* hydroxylated (101) face of α-cristobalite SiO2 with 4.9 OH nm⁻² present as single silanols, band of the antisymmetric Si-C stretch of CH3 bonded to Si (mixed with the motion of the slab's own bonds; rock of CH3 bonded to Si; 2 modes per cell) at the reacting site before the step O-SiMe3* + ZrCl4 → O-ZrCl3* + SiMe3Cl (earlier: SiMe3(NMe2) binds at O-H and loses NMe2 as HNMe2), lateral cell size 1.6 nm²: DFT-PBEsol average length of the stretching bonds 1.864 Å
* β-Si3N4(0001) with surface densities of 6.0 nm⁻² for NH2 and 6.0 nm⁻² for NH, band of the N-H stretch of hydrogen-bonded NH bonded to Mo and Si (one mode per cell) at the reacting site after the step N-H* + Mo(NtBu)2(NMe2)2 → N-Mo(NtBu)2(NMe2)* + HNMe2, lateral cell size 1.5 nm²: rev-vdW-DF2 (remark: the product may have lower forms) average length of the stretching bonds 1.036 Å